Task: estimate the HSE06 hybrid DFT result for the O_i-Al_Ge complex in Ge (germanium).
Answer: binding energy (positive if they attract) (Al_Ge(-1) + O_i(0) → Al_Ge–O_i(-1)) 0.72 eV

Q: What does r2SCAN meta-GGA give for the (130) surface of Sc6BiS4 in Cmcm (terminated by half a plane of Bi over Sc)?
A: The outer atoms move out from slab middle (Bi) is 0.28 Å.

Q: What does r2SCAN meta-GGA give for the (110) surface of NbLi4O4 in I4/m (terminated by Li over O)?
A: The work function is 1.79 eV.

Task: estimate the r2SCAN on a learned potential's paths result for Sc_i migration in CoSc2Si2 in C2/m (path: the easiest).
Answer: migration barrier 0.38 eV

Task: estimate the r2SCAN+U result for the (10-10) surface of Ba2CrNbO6 in P63/mmc (ending in 2 O over half a plane of Ba2Cr4O2 and 4 O).
Answer: moment within spheres of topmost atoms (Cr) 2.25 μB

Q: What does r2SCAN with HSE06 band edges give for the point defect V_Te in Mg3TeO6 (magnesium orthotellurate) in R-3 (Wyckoff 3b, (x, y, z) = (0, 0, 0.5))?
A: The unpaired electrons (charge -3) is 1, the unpaired electrons (charge -4) is 2 and the unpaired electrons (charge -5) is 1.

Task: estimate the HSE06 hybrid DFT result for the point defect H_i in cubic diamond (carbon).
Answer: transition level above valence band (+1/0) 1.54 eV, transition level below conduction band (+1/0) 3.77 eV, transition level above valence band (0/-1) 3.93 eV and transition level below conduction band (0/-1) 1.38 eV

Q: What does r2SCAN+rVV10 give for the (103) surface of Bi4Ca10O3 in I4/mmm (terminated by CaO over Ca and Ca)?
A: The work function is 2.72 eV.